First-principles data

According to PBEsol ΔSCF on r²SCAN+rVV10 geometries, a surface Co atom (bonded to 9 Co, and to Cl and Ge of the adsorbate; 0.1 Å above the adsorbate-free surface's top heavy atom; one of 2 alike) beside reacted GeCl4 (split into Ge (on Co) and 4 × Cl (on Co)) on pristine Co(0001) (coverage 1.19 per nm²) (remark: its lab check passed, but had no case like this; its calibration, in a metal, may not carry over; other products may be lower; about the mean of a spin-split line) has a Co 2p3/2 core-level binding energy (CLBE, Fermi-level reference, aligned to one measured peak) of 778.15 eV.